Simulation summary

Compound & Space group & Case & Functional & Remark & Result \\
\hline
WMoSSe3 & Pmm2, No. 25 & - & evGW0@r2SCAN & - & calculated maximum gap around the Fermi energy 1.335 eV; calculated energy gap between occupied and unoccupied states 1.335 eV \\
AlInGa6Te6Se2 & Cm & - & OFR2 & - & hole effective mass m_h* harmonically averaged over directions 0.214 m_e \\
In4Ga2AlP7 & R3m & Hg substituting for In (site 3 of 4), 1 in 12 & r2SCAN+rVV10 & - & ΔE_sub 1.74 eV \\
Pt3NiO8 & - & neutral Ni-on-Pt antisite in a sheet, 36-atom cell & LDA & - & ionization potential (IP) 7.41 eV \\
NbCu2 & P63/mmc & neutral Cu vacancy (site 1 of 2), 36-atom cell, Cu-rich & r2SCAN+SOC & doubtful: it includes the strain energy of another functional's geometry & energy of formation 1.55 eV \\
Ge3C (11-20) surface & R-3m, No. 166 & 9.1 Å thick & r2SCAN+D3(BJ)-ATM & - & work function 4.61 eV \\
Cu2SiO3 & Cmc21, No. 36 & - & HSE06 & - & calculated direct gap E_g,dir 3.056 eV \\
YbHg2 & P6/mmm, No. 191 & lanthanum at the ytterbium position (LaYb), sublattice concentration 1/12 & vdW-DF2 & - & density of states within about 0.4 eV of the Fermi energy 0.591 states/eV per atom \\
Rb2CdF2Cl2 (100) surface & I4/mmm, No. 139 & 11.4 Å thick & LDA & - & CBM depth below vacuum 2.79 eV \\
Ti3GaN2 & P63/mmc, No. 194 & - & HSEsol & - & density of states within about 0.4 eV of the Fermi energy 0.388 states/eV per atom \\
Al6P2AsSb3 & P3m1, No. 156 & neutral phosphorus-on-arsenic antisite defect (PAs), 48-atom host supercell & PBEsol0+SOC & - & calculated maximum gap around the Fermi energy 1.277 eV; calculated energy gap between occupied and unoccupied states 1.277 eV \\
Au3In2Sb & C2/m, No. 12 & neutral antimony-on-gold antisite defect (SbAu) (site 2 of 2), relative to the pure elements, supercell of 36 atoms & HSE06 & doubtful: it includes the strain energy of another functional's geometry & energy of formation 0.99 eV \\